Formula & Symmetry & System & Functional & Remark & Result & experiment \\
\hline
ordered In0.25Ga0.75P & R3m & biaxially strained by +3% in the (0001) plane ({111} in cubic notation) & GGA-PBEsol & - & lattice constant a 4.036 Å; lattice constant c 38.00 Å & - \\
SrCu2Sb2 & Cmme & Pd substituting for Cu (5-fold site), 1 in 12 & GGA-PBE & - & substitution energy -0.80 eV & - \\
(111) alpha-Cr surface & - & 7.3-Å-thick slab & LDA (VWN) & doubtful: it includes the strain energy of another functional's geometry & surface energy 4.00 J/m² & Cr (Im-3m): mean surface energy = 2.3 J/m² (solid-vapor, at the melting point) \\
Li4Sc2BiSbS8 & P-1 & - & GGA-PBEsol & - & mean distance from Sb to its 6 nearest neighbours 2.703 Å & - \\
Sr2Pd2In & C2/c & silver atom occupying a palladium lattice site (Ag(Pd)), doped with 25% silver & GGA-PBE & - & density of states within about 0.4 eV of the Fermi level 0.529 states/eV per atom & - \\
TiSn2SSe5 & Cm & freestanding sheet, layer number N = 1 & GGA-PBE & - & density of states within about 0.2 eV of the Fermi level 0.233 states/eV per atom & - \\
Ti2NbN3 & I4/mmm & - & GGA-PBEsol & - & volume 9.7 Å³ per atom & - \\
Pa4S7O & P-43m & - & HSE & - & largest spin moment on one atom 0.783 μB & - \\
ordered WGe0.75Si1.25 & Amm2 & neutral silicon on the tungsten site (Si(W)) (next to 2 Ge and 8 Si), supercell size: 24 atoms & LDA & - & density of states within about 0.4 eV of the Fermi level 0.278 states/eV per atom & - \\
NiTi2 & Fm-3m & - & GGA-PBEsol & - & formation energy 0.06 eV per atom & NiTi2 (Fd-3m): formation enthalpy = -80.4 kJ/mol (298 K) \\
Cs2Mg2Br3I3 & P-6m2 & neutral magnesium vacancy (V(Mg)), supercell size: 30 atoms & GGA-PBEsol & - & net spin moment of the cell 2 μB; largest spin moment on one atom 0.258 μB & - \\
HfZr2CN2 & Immm & - & SevenNet-l3i5 (machine-learned potential) & - & shear modulus (Hill average) 129.9 GPa; Young's modulus (Hill average) 328.3 GPa; Poisson's ratio (Hill average) 0.263; longitudinal speed of sound in a polycrystal 6.724 km/s; transverse speed of sound in a polycrystal 3.811 km/s; elastic Debye temperature 545.0 K & - \\